DFT results

Q: What does PBEsol+DMFT give for cubic PbCoFeTa (F4̄3m)?
A: The largest lasting moment of a d shell in the paramagnet is 1.346 μB and the largest instantaneous moment of a d shell is 2.005 μB.

Q: What does LC-ωPBE give for monoclinic Cd₄Mg₂TeSSe₄ (C2/m) (-2.25% equibiaxial strain in (001)) (remark: doubtful)?
A: The theoretical band gap is 4.77 eV.